Simulation summary

With ωB97M-V/SMD//B3LYP-D4, we obtain for aqueous-phase acid hydrolysis by H3O⁺ of the Si–O linkage in aluminum silicate modeled as the cluster Si(OH)3-OAl(OH)2(H2O) (3 added explicit waters, c(etchant) = 1 mol/L, along the associative path) (remark: this method missed its lab check; the metal has fewer neighbors than in many solids, so may react far more easily than its film; the metal may hold too few waters; forms with a further bridge, which can be much lower, were left out) a continuum solvation contribution to the Gibbs energy of activation at 25 °C of -5.4 kJ/mol, a ZPE contribution to ΔG‡ at 25 °C of -10.6 kJ/mol, a ΔH‡_thermal (25 °C, excl. ZPE) of -1.3 kJ/mol and a −TΔS contribution to ΔG‡ at 25 °C of 0.8 kJ/mol.